DFT results

According to HSE06 with spin–orbit coupling, the interface of Al0.9375Ga0.0625As with AlAs0.25P0.75 (substrate: GaAs(001)) has a conduction-band edge of AlAs0.25P0.75 above that of Al0.9375Ga0.0625As of -0.384 eV, a valence-band edge of Al0.9375Ga0.0625As above that of AlAs0.25P0.75 of 0.285 eV, a calculated band gap of Al0.9375Ga0.0625As of 1.968 eV and a calculated band gap of AlAs0.25P0.75 of 1.870 eV.

According to r2SCAN+rVV10, P63mc CdS (11-20)/P3121 GeO2 (10-11) has a closest atomic contact across the interface of 1.72 Å.

At the r2SCAN+rVV10 level, P-62m Pd2Si (0001)/Fm-3m Rh2P (111) shows an interfacial work of separation of 3.29 J m⁻², a closest atomic contact across the interface of 2.30 Å and a Φ(Pd2Si) − Φ(Rh2P) of -0.15 eV.

At the r2SCAN level, YRh on Ge(110) shows an areal energy density of the interface of -0.45 J m⁻².

According to r2SCAN+rVV10, P-6m2 WC (11-20)/P4/mbm KAlF4 (001) (remark: this method failed a lab check: work of separation) has an interfacial work of separation of 0.36 J m⁻².

According to r2SCAN+rVV10 with HSE06 band edges, the I-42m Cu2WS4 (001)/I41/amd ThCl4 (001) heterointerface has a valence-band edge of Cu2WS4 above that of ThCl4 of 1.55 eV and a conduction-band edge of Cu2WS4 above that of ThCl4 of -1.22 eV.

According to r2SCAN+rVV10, P42/mnm TaO2 (110)/P-3m1 La2O3 (01-11) has a closest atomic contact across the interface of 1.91 Å and an interface dipole (ID) of 1.42 eV.

At the r2SCAN+rVV10 level, the Ag (111)/1L GaS contact shows a Wad (unrelaxed) of 0.437 J m⁻², an interfacial spacing of 2.892 Å, a WF of the contact of 4.583 eV and a vacuum level change (sheet-covered minus bare surface) of -0.544 eV.

According to r2SCAN, the interface between ReSi3 and a-ZrO2 (remark: a learned potential made the glass; this method failed a lab check: effective work function on HfO₂) has an effective work function (EWF) of 3.831 eV.

According to r2SCAN, a RhTe2 contact on Si (110) has an areal energy density of the interface of 0.41 J m⁻².

At the r2SCAN+rVV10 level, Pm-3m LuPd(100) on Cmcm Gd3NbO7(010) shows a closest atomic contact across the interface of 2.17 Å and an interface dipole (ID) of 0.46 eV.

According to r2SCAN+rVV10, R-3c Ga2O3 (0001)/Fm-3m Pd (111) (remark: an idealized interface; this method failed its lab check) has a relaxed-ion A/C of the interface of -0.8 m²/F and an EOT increase with ions allowed to relax of -0.3 Å.

According to dielectric-dependent PBE0, the InAlAs2/a-SiO0.44N1.04 interface (remark: a learned potential made the glass; this method failed its lab check) has a calculated insulator band gap of 5.788 eV.

According to r2SCAN with hybrid band edges, the GaN/a-Ca0.9La0.1O1.05 interface (remark: a learned potential made the glass) has a hole tunneling barrier of 0.362 eV.

According to r2SCAN+rVV10, Cmcm BaPdS2 (010)/Ia-3 Lu2O3 (110) has an interfacial work of separation of 0.84 J m⁻², a closest atomic contact across the interface of 2.46 Å and an interface dipole (ID) of -0.28 eV.

According to r2SCAN, the interface between crystalline NbWC2 and a-ZrO2 (remark: a learned potential made the glass) has a metal work function after separation from the dielectric of 3.856 eV and a W_sep (unrelaxed) of 1.508 J m⁻².

At the r2SCAN level, the GaN/a-Si0.9Ba0.1O1.63N0.18 interface (remark: a learned potential made the glass) shows a density of the insulating layer of 2.683 g cm⁻³ and an optical permittivity of the dielectric of 2.407.

At the r2SCAN+rVV10 with HSE06 band edges level, F-43m AlP(110) on Pmc21 ScAlN2(110) [wurtzite (10-10)] shows a valence-band edge of AlP above that of ScAlN2 of 1.18 eV and a conduction-band edge of AlP above that of ScAlN2 of -0.77 eV.

According to HSE06 with spin–orbit coupling, the interface of Hg0.6875Zn0.3125Te with CdTe (substrate: CdTe(001)) has a conduction-band edge of CdTe above that of Hg0.6875Zn0.3125Te of 0.696 eV, a valence-band edge of Hg0.6875Zn0.3125Te above that of CdTe of 0.394 eV, a calculated band gap of Hg0.6875Zn0.3125Te of 0.176 eV and a calculated band gap of CdTe of 1.266 eV.

At the r2SCAN+rVV10 level, the Bi (01-12)/1L GaSe contact shows a Wad (unrelaxed) of 0.290 J m⁻², a WF of the contact of 4.160 eV and a vacuum level change (sheet-covered minus bare surface) of -0.010 eV.

At the HSE06 with spin–orbit coupling level, the interface of In0.0625Al0.9375N with Al0.0625Ga0.9375N (substrate: GaN(0001)) (remark: this method failed a lab check: barrier for holes) shows a valence-band edge of In0.0625Al0.9375N above that of Al0.0625Ga0.9375N of -0.472 eV.

According to r2SCAN+rVV10 with HSE06 band edges, the HfSe2/HfSSe vdW heterojunction (remark: this method failed a lab check: barrier for holes) has a valence-band edge of HfSSe above that of HfSe2 of -0.326 eV.

According to r2SCAN+rVV10 with HSE06 band edges, I4/mmm Ca4Bi2O(001) on P63mc ZnO(10-10) has a valence-band edge of Ca4Bi2O above that of ZnO of 3.09 eV and a conduction-band edge of Ca4Bi2O above that of ZnO of 1.50 eV.

According to r2SCAN with HSE06 band edges, an Y3Au2 contact on ZnTe (110) (remark: this method failed its lab check) has an n-type barrier height of 0.72 eV and a p-type barrier height of 1.24 eV.

According to HSE06 with spin–orbit coupling, GaSb/Hg0.3125Cd0.6875Se on GaSb(110) has a valence-band edge of GaSb above that of Hg0.3125Cd0.6875Se of 1.133 eV, a calculated band gap of GaSb of 0.593 eV and a calculated band gap of Hg0.3125Cd0.6875Se of 0.807 eV.

At the r2SCAN+rVV10 level, Pm-3m TmAu (100)/I-42d ZnGeP2 (100) (remark: this method failed a lab check: work of separation) shows an interfacial work of separation of 2.81 J m⁻².

According to r2SCAN+rVV10, Pa-3 PtP2(100) on Pnma SrZrO3(010) has an interfacial work of separation of 1.40 J m⁻², a closest atomic contact across the interface of 1.64 Å and an interface dipole (ID) of 2.17 eV.

According to r2SCAN+rVV10, Ima2 Ca2Ga2O5 (010)/Pca21 ZrO2 (110) has an interfacial work of separation of 2.01 J m⁻², a closest atomic contact across the interface of 1.88 Å and an interface dipole (ID) of 0.47 eV.

According to r2SCAN+rVV10, In (101) in contact with MgB2 (10−11) has an interfacial work of separation of 1.41 J m⁻², a work of adhesion Wad (at most 2γ_metal) of 1.03 J m⁻², a contact angle of 0 ° and an interfacial separation of 2.33 Å.

According to a dielectric-dependent hybrid with spin–orbit coupling, the interface of β-Al0.25In0.25Ga1.5O3 with β-AlGaO3 (substrate: β-Ga2O3(001)) (remark: this method failed a lab check: barrier for holes) has a valence-band edge of β-Al0.25In0.25Ga1.5O3 above that of β-AlGaO3 of 0.142 eV.

According to HSE06, tin replacing silicon at the interface between WSi2(110) and Si(111) (at a coverage of 1.95 × 10¹⁴ atoms cm⁻²) (remark: the contact is strongly strained; an idealized interface; the same calculation in r2SCAN failed its lab check) has an energy with respect to the main interfacial site when replacing Si in the silicon interior of 0.30 eV, an energy change on moving the impurity from the main interface site to a substitutional site in the third atomic layer of Si of 0.17 eV, a relative energy (Si site in the 2nd Si atomic layer vs. main interface site) of 0.00 eV and an E(Si site, bulk WSi2) − E(main interface site) of 2.42 eV.

At the r2SCAN+rVV10 with HSE06 band edges level, the MoSe2/HfS2 vdW heterojunction shows a conduction-band edge of MoSe2 above that of HfS2 of 1.019 eV.